Calculations on Li substituting for B in wurtzite BP (space group P63mc) (1 in 24) with DFT (LDA) (remark: doubtful: it includes the strain energy of another functional's geometry) yield a substitution energy E_sub of 3.5 eV. With r2SCAN+rVV10, we obtain for Ge-site Al in Sc4GeS2 (space group P2_1/m) (site fraction 1/4) a substitution energy E_sub of 1.5 eV. Calculations on Al-site In (6-fold site) in Al3Pt2 (space group P-3m1) (site fraction 1/27) with BLYP (remark: doubtful: it includes the strain energy of another functional's geometry) yield a substitution energy E_sub of 1.7 eV. Calculations on S-site Se (3-fold site) in Sb2STe2 (space group Cm) (site fraction 1/6) with rev-vdW-DF2 yield a substitution energy E_sub of 0.0 eV. Calculations on In-site Al (4-fold site) in In2Pt2Sr (space group P-1) (site fraction 1/12) with DFT-HSE06 (remark: doubtful: it includes the strain energy of another functional's geometry) yield a substitution energy E_sub of -0.4 eV. Calculations on Al-site Li (11-fold site) in δ-Al3Pd2 (site fraction 1/18) with DFT-PBEsol (remark: doubtful) yield a substitution energy E_sub of 0.8 eV. With PET-OMat-S+D3(BJ) (machine-learned potential), we obtain for Ga-site Si in Ga2InAs2Sb (space group I-4m2) (site fraction 1/10) a substitution energy E_sub of 0.8 eV. With DFT (LDA), we obtain for As substituting for S in AgAuS (space group P21/m) (1 in 12) (remark: doubtful: it includes the strain energy of another functional's geometry) a substitution energy E_sub of 1.1 eV. With DFT (LDA), we obtain for Sn-site Bi in SnMgPAs (space group I2_12_12_1) (site fraction 1/8) (remark: doubtful: it includes the strain energy of another functional's geometry) a substitution energy E_sub of 1.2 eV. With DFT-HSE06, we obtain for Rh-site Ni in ZnRhHfSc (space group F-43m) (site fraction 1/8) (remark: doubtful: it includes the strain energy of another functional's geometry) a substitution energy E_sub of 1.4 eV. Calculations on W-site Nb (next to 11 Pd and 1 W) in Pd13W3 (space group Amm2) (site fraction 1/6) with DFT-HSE06 (remark: doubtful: it includes the strain energy of another functional's geometry) yield a substitution energy E_sub of -1.7 eV. With r2SCAN+SOC, we obtain for Ti-site Hf (site 1 of 2) in ordered TiTa0.5Nb0.5C2 (space group P4mm) (site fraction 1/8) (remark: doubtful: it includes the strain energy of another functional's geometry) a substitution energy E_sub of 0.1 eV. Calculations on Pb substituting for Nb (site 1 of 2) in NbS3-I (space group P-1) (1 in 8) with DFT (LDA) (remark: doubtful: it includes the strain energy of another functional's geometry) yield a substitution energy E_sub of 3.6 eV. Calculations on Mo-site Zn in beta-MoB2 (site fraction 1/8) with PET-OMat-S (machine-learned potential) yield a substitution energy E_sub of 3.2 eV. Calculations on Cu-site Pd (next to 5 Al, 2 Cu and 3 Pt) in Al4Cu3Pt2 (space group P2/m) (site fraction 1/12) with DFT-HSE06 yield a substitution energy E_sub of -1.4 eV. With DFT-HSE06, we obtain for N-site C in ordered Sc1.5In0.5N (space group P6_3/mmc) (site fraction 1/12) a substitution energy E_sub of 2.4 eV. With SOGGA, we obtain for Nb-site Ti in NbLiO2 (space group R3m) (site fraction 1/13) (remark: doubtful: it includes the strain energy of another functional's geometry) a substitution energy E_sub of -0.6 eV. With DFT-PBEsol, we obtain for Al-site In in AlV3 (space group Pm-3n) (site fraction 1/8) a substitution energy E_sub of 0.9 eV. Calculations on In-site Zn (site 1 of 4) in ordered In0.8Ga0.2P0.4Sb0.6 (space group P1) (site fraction 1/16) with vdW-DF-C09 (remark: doubtful: it includes the strain energy of another functional's geometry) yield a substitution energy E_sub of 0.2 eV. Calculations on As substituting for O (4-fold site) in Zn3V2O8 (space group Cmce) (1 in 16) with DFT-r2SCAN yield a substitution energy E_sub of 6.0 eV. With DFT-PBEsol, we obtain for As substituting for Se (site 2 of 4) in Hg5Zn2Se7 (space group P1) (1 in 14) a substitution energy E_sub of 1.3 eV. With MACE-MPA-0 (machine-learned potential), we obtain for B substituting for C in TaMo3C2N2 (space group P-6m2) (1 in 8) a substitution energy E_sub of 0.0 eV. Calculations on Ir substituting for Au (next to 10 Au and 2 Sn) in Au5Sn (space group R32) (1 in 20) with DFT-PBEsol (remark: doubtful) yield a substitution energy E_sub of 1.1 eV. With vdW-DF3-opt1, we obtain for Ag-site Pb in GaAg2SrGe (space group I4mm) (site fraction 1/10) (remark: doubtful: it includes the strain energy of another functional's geometry) a substitution energy E_sub of 0.2 eV.